Computed values

Crystal, Symmetry, Case, Functional, Remark, Calculated band gap [eV], observed
Co-Pt compound CoPt₈, I4/mmm, at p = 10 GPa, PBEsol, -, 0.00, -
Au-Pd compound AuPd, Pmmn, in the unit cell of AuCu, r2SCAN+SOC, doubtful: it relaxed to a cell whose proportions differ from the given one's by over 8%, 0.00, -
Pb₃CdSTe₃, R3m, -, PBE0, -, 1.49, -
Mo-Pd compound MoPd₃, P6₃/mmc, -, HSE06, -, 0.00, -
TaWSe₃Te, P3m1, (0001) plane strained biaxially by +1.5%, rSCAN, -, 0.00, -
ordered K₀.₅Li₀.₅CuBr₂, I222, -, PBEsol, -, 1.96, -
MoAs₂ (molybdenum arsenide), C2/m, [001]–[010] shear strain: +6.75%, HSE06, -, 0.00, "unstrained MoAs2 (C2/m): band gap 0 eV (a metal, no gap)"
InS (indium sulfide), Pnnm, -, RS-DDH, -, 2.16, "band gap 2.07 eV (β, orthorhombic, indirect)"
Ag2MnInO4, C2/m, -, HISS, doubtful, 2.72, -
CaTiNiAs₂ (calcium titanium nickel arsenide), I4̄m2, -, HSE06, doubtful, 0.32, -
Pb₃SrO₄ (lead strontium oxide), Cmmm, -, optB88-vdW, -, 0.25, -
InAl₃BiAs₃ (indium aluminum bismuth arsenide), Pm, -, HSEsol, -, 0.73, -
Cu₂HgGeSe₂Te₂, Fmm2, "under biaxial strain of +1.6% in the (010) plane, other dimensions fixed", vdW-DF3-opt2, -, 0.00, -
K2CaMg2Te4, C2/m, -, r2SCANh, -, 3.03, -
La₂Ga₃Ge (lanthanum gallium germanide), Pmm2, -, PBEsol, -, 0.00, -
BeS, P-3m1, -, B3PW91, -, 4.94, BeS (F-43m): band gap 5.5 eV
CaMn₂P₂ (calcium manganese phosphide), I4/mmm, -, PBEsol+SOC, -, 0.00, -
Ca₃AlGaAs₄ (calcium aluminum gallium arsenide), C2, -, GW (G0W0@r2SCAN), -, 1.80, -
MgSc₂CSn, P4/mmm, -, PBEsol, -, 0.00, -
LuCoPO, P4/nmm, -, r2SCAN+SOC, -, 0.00, -
Ba₂MnZn₂Sb₂O₂, I4/mmm, -, r2SCAN+rVV10, -, 0.00, -
ordered In₀.₇₅Al₀.₂₅P₀.₂₅Sb₀.₇₅, P3m1, in the unit cell of In₃AlPAs₃, optB86b-vdW, -, 0.00, -
GaAl2P2Sb, I-4m2, -, HSE06, -, 1.69, -
Be₄CdTe₅ (beryllium cadmium telluride), I4̄m2, -, HSE06, -, 2.56, -